Simulation summary

inverse perovskite Ca3SnO, biaxial ε∥ = -1.5%, (001) plane
functional: DFT-PBEsol
lowest optical phonon at the zone centre (negative if imaginary): 118.5 cm⁻¹

B4NPAs2 in No. 160
functional: PET-MAD-S 1.6 (machine-learned potential)
lowest optical phonon at the zone centre (negative if imaginary): 124.6 cm⁻¹